{"formula": "IrMo2Ni", "sg": "Pmm2", "xc": "DFT-HSE06", "bulk elastic modulus [GPa]": 308}
{"formula": "S2Se2Sn5Te", "sg": "R3m", "xc": "PET-MAD-S 1.6 (machine-learned potential)", "bulk elastic modulus [GPa]": 29}
{"formula": "Cu4GaIn3O8", "sg": "P-3m1", "xc": "DFT-PBEsol", "bulk elastic modulus [GPa]": 139}
{"formula": "Ba3OS4Ti", "sg": "R3m", "xc": "MACE-MPA-0 (machine-learned potential)", "bulk elastic modulus [GPa]": 45}